Calculated properties

Calculations on ordered Li3PTe1.5Se2.5 (P1) with r²SCAN yield a V/N of 25.6 Å3/atom.
With GGA-PBEsol, we obtain for substitutional Bi in Al (I4/mmm) (1-in-36 replacement) a substitutional energy of 1.45 eV.
With HISS, we obtain for a neutral O vacancy (site 1 of 5) in Y3VO7 (C2221) (periodic cell with 44 atoms) a computed largest energy gap near the Fermi level of 3.495 eV, a computed energy separation between the highest filled and lowest empty states of 3.495 eV, a net spin magnetisation per cell of 2 μ_B and a highest spin moment of any atom of 0.811 μ_B.
Calculations on the (100) surface of CoAu8 (I4/mmm) (8.7 Å film) with r²SCAN (remark: not the ground state; doubtful: the cells may be in different spin or electronic states, so their differences needn't come from the stated change) yield a N(E) within ~0.2 eV of E_F of 0.332 states/eV per atom, a spin polarisation in the vicinity of the Fermi level of -9.81 % and a highest spin moment of any atom of 2.084 μ_B.
Calculations on SrTeV2O8 (C2/m) with GGA-PBEsol yield a photon energy at which the absorption coefficient reaches 10 μm⁻¹ of 2.086 eV, a power reflection coefficient at 589 nm of 26.53 %, an index of refraction n for 589 nm light of 3.024 and an index of refraction n for 193 nm light of 2.086.
Calculations on cubic perovskite SrFeO3 (Pm-3m) with PET-OMat-S (machine-learned potential) yield a v_L (polycrystal) of 6.711 km s⁻¹, a transverse elastic wave velocity in the polycrystal of 3.982 km s⁻¹ and a θ_D from the mean sound velocity of 575.2 K.
With HSE03, we obtain for Rb2K4SbBi (P-6m2) a computed largest energy gap near the Fermi level of 0.377 eV and a computed energy separation between the highest filled and lowest empty states of 0.377 eV.
With r²SCAN, we obtain for a neutral Zn-on-Ta antisite defect in TaPdZn2 (P4/mmm) (periodic cell with 32 atoms) an average outward relaxation of the first-neighbor shell around the defect of -0.021 Å and a maximum displacement of a host atom from its unrelaxed position of 0.060 Å.
With r²SCAN, we obtain for the (101) surface of AmOCl (P4/nmm) (thickness t = 13.6 Å) (remark: doubtful) an electron work function of 4.27 eV.
With SevenNet-0 (machine-learned potential), we obtain for a neutral Hf vacancy in HfIr4Al3 (P4/mmm) (32-atom cell, from the pure elements) a formation energy of 2.69 eV.
Calculations on the (110) surface of La2IrPd (P4/mmm) (7.6 Å film) with r²SCAN yield an electron work function of 2.94 eV.
With GGA-PBEsol, we obtain for a neutral Ag vacancy in AgCu2 (I4/mmm) (27-atom cell, Cu-rich growth conditions) a formation energy of 1.32 eV.
With GGA-PBEsol, we obtain for the (10-10) surface of Zr3Co2PtAl3 (P-62m) (6.0 Å film) a N(E) within ~0.2 eV of E_F of 1.098 states/eV per atom.
With CAM-B3LYP, we obtain for ordered InAs0.25P0.25Sb0.5 (I-4) a V/N of 30.5 Å3/atom.
With DFT-LDA, we obtain for TlInB2O6 (R-3) (remark: doubtful: it includes the strain energy of another functional's geometry) a formation energy from the elements of -2.03 eV atom⁻¹.
With rev-vdW-DF2, we obtain for AsSb5 (Cm) a V/N of 30.9 Å3/atom.
With r²SCAN, we obtain for substitutional Ga on the Ge site (site 2 of 2) in ordered Sn0.25Ge0.75O2 (C2) (1-in-6 replacement) a substitutional energy of 2.29 eV.
Calculations on the (11-20) surface of In2Ga2N3As (R3m) (thickness t = 8.9 Å) with mBEEF yield an electron affinity χ of 4.76 eV.
Calculations on ordered Ga0.5Al0.25In0.25P0.75As0.25 (Cm) with BLYP+D3(BJ) yield a V/N of 22.5 Å3/atom.
With GGA-PBEsol, we obtain for the (110) surface of TiCoNiGa (F-43m) (thickness t = 4.1 Å) a specific surface energy of 1.97 J/m².
Calculations on the (110) surface of AgCuAl3 (I4mm) (thickness t = 11.9 Å) with HSE (remark: doubtful) yield a N(E) within ~0.2 eV of E_F of 0.409 states/eV per atom.
Calculations on substitutional Bi on the Nb site (site 1 of 2) in HfNbN2 (P-6m2) (1-in-12 replacement) with r2SCAN+SOC (remark: doubtful: it includes the strain energy of another functional's geometry) yield a substitutional energy of 7.02 eV.
With r²SCAN, we obtain for substitutional Al on the Ni site in LaNiO3 (R-3c) (1-in-8 replacement) (remark: doubtful: the cells may be in different spin or electronic states, so their differences needn't come from the stated change) a N(E) within ~0.4 eV of E_F of 0.122 states/eV per atom.
Calculations on substitutional Ag on the Ca site in CaMgSc4O8 (R3m) (1-in-4 replacement) with r²SCAN yield a unit cell dimension a of 6.278 Å, a lattice parameter c of 15.43 Å, a mean dopant–neighbour distance over the 6 closest atoms of 2.279 Å and a volumetric strain based on volume per atom of -0.382 %.
Calculations on the (110) surface of Mg4Ag5Bi (P4/mmm) (thickness t = 4.8 Å) with r2SCAN+D4+SOC (remark: doubtful: it includes the strain energy of another functional's geometry) yield a specific surface energy of 0.78 J/m².
With SevenNet-0 (machine-learned potential), we obtain for Zr2GaC (P63/mmc) a V/N of 17.4 Å3/atom.
With GGA-PBEsol, we obtain for Pd10Au2In3Bi (Pmmm) (remark: doubtful) a N(E) within ~0.4 eV of E_F of 0.338 states/eV per atom.
With PET-MAD-S 1.6 (machine-learned potential), we obtain for substitutional Al on the In site (site 2 of 4) in In4Ga3P3Sb4 (P1) (1-in-8 replacement) a substitutional energy of -0.19 eV.
Calculations on SnBr2 (P63/m) with r²SCAN yield a computed largest energy gap near the Fermi level of 2.743 eV and a computed energy separation between the highest filled and lowest empty states of 2.743 eV. In the lab, SnBr2 (Pnma) shows a band gap of 3.4 eV.
Calculations on Hf4Te3SH4Br4 (R3m) with HSE06+D3 yield a D_calc of 7.463 g/cc, an avg. NN distance r_NN of 2.412 Å, a unit cell dimension a of 7.178 Å, a lattice parameter c of 21.73 Å, a mean interatomic distance between sulfur and its 6 nearest neighbouring atoms of 2.583 Å and a mean interatomic distance between tellurium and its 6 nearest neighbouring atoms of 2.857 Å.
Calculations on substitutional Mo on the Ta site in Ta4V3Rh (P4/mmm) (1-in-16 replacement) with HSE yield a N(E) within ~0.4 eV of E_F of 0.805 states/eV per atom.
With GGA-PBEsol, we obtain for substitutional Au on the Mo site in beta-MoB (Cmcm) (Au doping level: 25%) a N(E) within ~0.4 eV of E_F of 0.377 states/eV per atom.